Q: What does HSE06 hybrid DFT give for the Na_B defect in boron nitride (#216)?
A: The emission width at 300 K (electron capture at charge -1) is 0.66 eV.

Task: estimate the HSE06 hybrid DFT result for the K_C defect in 4H-silicon carbide (on the 2b site with 4 Si neighbours at a mean 1.88 Å) (remark: a lower state may be missing).
Answer: emission width at 300 K (electron capture at charge +2) 0.33 eV